Calculated properties

PBEsol ΔSCF on r2SCAN+rVV10 geometries gives a C atom (bonded to 3 H and C; one of 3 alike) of intact adsorbed (2,4-dimethylpentadienyl)(ethylcyclopentadienyl)ruthenium on bare (0001)-oriented ruthenium surface (coverage 0.99 per nm²) (remark: not checked against measurements; partly dissociated, with a bond stretched by over 18%) a core-level C 1s binding-energy shift (relative to C bonded to 3 H and C in gaseous Ru(EtCp)(dmpd), C-C 1.50 Å, after adding the adsorbate-free surface's work function) of -0.11 eV.